First-principles data

## BaBiS2F in P4/nmm, (100) surface, 4.2 Å film
r2SCAN results
calculated band-gap energy: 1.65 eV

## monoclinic Sc₂Fe₂CSn₂ in C2/m
vdW-DF results
calculated band-gap energy: 0.00 eV

## orthorhombic ZrVCuAgGa₄ in Pmm2
HSE06 results
calculated band-gap energy: 0.00 eV

## trigonal Pu₂TaRh₉ in P-3m1
r²SCAN+D3(BJ)-ATM results
calculated band-gap energy: 0.00 eV

## (100) tetragonal RuIn₃ surface in P4₂/mnm, 10.5 Å film
HSE12s results
remark: doubtful: the run may have ended in a false, metastable or unconverged electronic or spin state
calculated band-gap energy: 0.00 eV

## (110) tetragonal Zr₂PdAl surface in P4/mmm, 4.2 Å film
PBEsol+DMFT results
calculated band-gap energy: 0.00 eV

## 4H-ZnS
HSE06 results
calculated band-gap energy: 3.50 eV
experimental value: band gap 3.85 eV (4H)

## (010) monoclinic InGaPSb surface in Cm, 6.3 Å film
HSE06 results
calculated band-gap energy: 0.84 eV

## Cs3TeO4F in P-43m
r²SCAN+rVV10 results
calculated band-gap energy: 3.83 eV

## Mg3SnSe4 in I-42m
r2SCAN results
calculated band-gap energy: 1.32 eV

## (100) tetragonal Cs₂VF₄ surface in I4/mmm, 4.2 Å film
HSE06 results
remark: not the ground state
calculated band-gap energy: 1.91 eV

## (100) monoclinic Pt₃Cu₄ surface in C2/m, 5.2 Å film
HSE06 results
calculated band-gap energy: 0.00 eV

## (110) tetragonal Y₅Bi₄Se surface in I4/m, 6.9 Å film
PBEsol results
calculated band-gap energy: 0.00 eV

## (100) tetragonal InGaAs₂ surface in P-4m2, 18.7 Å film
HISS results
calculated band-gap energy: 1.37 eV
experimental value: bulk Ga0.5In0.5As (alloy, F-43m): band gap 0.75 eV

## Pb2O3 in P21/c, (001) surface, 7.2 Å film
HSE06 results
calculated band-gap energy: 2.00 eV

## (11-20) rhombohedral CsScS₂ surface in R3m, 17.2 Å film
HSE06 results
calculated band-gap energy: 2.84 eV